Computed values

1. gas-phase reaction AlF3 + H2O → AlF2(OH) + HF: transition-state theory on r2SCAN-D4//PBE0-D3(BJ) (remark: not checked against measurements; the saddle lies below the separated products; the barrier from the reactants' complex may be much higher) log10(k_obs/s⁻¹) under pseudo-first-order conditions, 100 Pa co-reactant, 200 °C 2.3, log10(k_obs/s⁻¹) under pseudo-first-order conditions, 100 Pa co-reactant, 300 °C 2.5, log10(k_obs/s⁻¹) under pseudo-first-order conditions, 100 Pa co-reactant, 400 °C 2.7
2. the gas-phase reaction Co(iPr-amd)2 + HF → CoF(iPr-amd) + HiPr-amd, iPr-amd: N,N'-diisopropylacetamidinato: transition-state theory on ωB97M-V//PBE0-D3(BJ) (remark: not checked against measurements; the saddle lies below the separated products; the reactants first form a complex; the barrier from the reactants' complex may be much higher) log10(k_obs/s⁻¹) under pseudo-first-order conditions, 100 Pa co-reactant, 200 °C 6.3, log10(k_obs/s⁻¹) under pseudo-first-order conditions, 100 Pa co-reactant, 300 °C 5.5, log10(k_obs/s⁻¹) under pseudo-first-order conditions, 100 Pa co-reactant, 400 °C 5.0